Computed values

| compound | case | theory | remark | weakening of adsorption relative to the clean surface (positive if weaker) [eV] |
|---|---|---|---|---|
| HCO adsorbed on Ir(111) precovered with 2.5 Me-amd per nm² | 1.61 nm² cell, Me-amd: N,N'-dimethylacetamidinate | rev-vdW-DF2 | this method missed its lab check on clean surfaces; the clean surface's cell may differ in width | 0.01 |
| CH3OH(ad) on a Mo(110) slab preloaded with 2.3 acac ligands per nm² | 1.75 nm² cell, acac: acetylacetonate | optB88-vdW//rev-vdW-DF2 | the same calculation in rev-vdW-DF2 missed its lab check on clean surfaces; the layer has a lower arrangement that the search missed; the clean surface's cell may differ in width | 0.05 |